DFT results

[r2SCAN+U] orthorhombic AlFeO5Ti (Cmc21), temperature: 300 K: median mean free path of heat carriers = 81 nm, median group velocity of heat-carrying phonons = 4.4 km/s, median lifetime of heat-carrying phonons = 14 ps
[HSE06 with spin–orbit coupling] Ca4SnS5 (I4), electrons: Seebeck coefficient S at T = 600 K and doping concentration 1e+18 cm⁻³ = -683 μV K⁻¹, Seebeck coefficient S at T = 600 K and doping concentration 1e+19 cm⁻³ = -485 μV K⁻¹, Seebeck coefficient S at T = 600 K and doping concentration 1e+20 cm⁻³ = -292 μV K⁻¹, Seebeck coefficient S at T = 600 K and doping concentration 1e+21 cm⁻³ = -99 μV K⁻¹
[r2SCAN+U] rhombohedral NiO3Sn (R3c), temperature: 600 K: cubic force at classical thermal amplitudes (% of harmonic) = 21, four-phonon scattering as a percentage of all scattering of heat-carrying phonons = 5, percentage of κ_lat carried by phonon coherences = 5
[r2SCAN] rhombohedral O12Rh2S3 (R-3): average vibrational frequency of the rhodium atoms = 243 cm^-1, average vibrational frequency of the sulfur atoms = 677 cm^-1, average vibrational frequency of the oxygen atoms = 531 cm^-1